Calculated properties

rev-vdW-DF2 gives an isolated sheet of CdSnI<sub>3</sub>Br (#8) (2 layers) a hole effective mass (harmonic mean over directions) of 0.834 m₀.
PBE predicts that a neutral Ge interstitial in Ca2Ge (I4/mmm) (under +1.5% of biaxial strain in the (001) plane, 24-atom cell, Ca-rich) has an energy of formation of 2.1 eV.